Simulation summary

crystal & symmetry & method & result \\
\hline
Cs2YAgBr6 (cesium yttrium silver bromide) & No. 225 & r2SCAN & formation enthalpy -1.95 eV per atom \\
HfAuIn intermetallic & No. 63 & PET-MAD-S 1.6 (machine-learned potential) & formation enthalpy -0.36 eV per atom \\
Ti3VCN3 & No. 25 & PBEsol+DMFT & theoretical band gap 0.00 eV \\
Al7PAs4Sb2 & R3m & r2SCAN & formation enthalpy -0.50 eV per atom \\
LiNbTe2 (lithium niobium telluride) & No. 194 & MS-B86bl & electron effective mass m* 0.46 m_e \\
HfPtPdZn intermetallic & No. 119 & BLYP & N(E) within ~0.2 eV of EF 0.526 states/eV per atom; average Fermi velocity 2.899 10⁵ m/s \\
LiLa2CuO2Se2 & No. 115 & MACE-MPA-0 (machine-learned potential) & formation enthalpy -2.32 eV per atom \\
Ru3ZnSi2 (ruthenium zinc silicide) & No. 123 & PBEsol & C33 362.5 GPa; C44 95.00 GPa; polarization-averaged intraband plasma energy 6.207 eV; bare in-plane plasma frequency ωp,ab 6.814 eV; free-carrier plasma energy in the c direction 4.767 eV; (ρλ)_avg over directions 7.842 10⁻¹⁶ Ω m² \\
Zr2SnSe5Te & No. 8 & r2SCAN+rVV10+SOC & formation enthalpy -1.09 eV per atom \\
HfGeN2O & No. 107 & MACE-MPA-0 (machine-learned potential) & lowest zone-center optical phonon frequency (negative if imaginary) 130.5 cm^-1 \\
SrCu4P2 (strontium copper phosphide) & No. 166 & LDA & N(E) within ~0.2 eV of EF 0.244 states/eV per atom \\
MgZn4S4Se & No. 160 & r2SCAN & lowest zone-center optical phonon frequency (negative if imaginary) 42.89 cm^-1; lattice thermal conductivity at room temperature, averaged over x, y and z 14.09 W/(m·K); lattice thermal conductivity perpendicular to the c axis at room temperature 15.73 W/(m·K); directionally averaged lattice thermal conductivity at room temperature without isotope scattering 14.93 W/(m·K) \\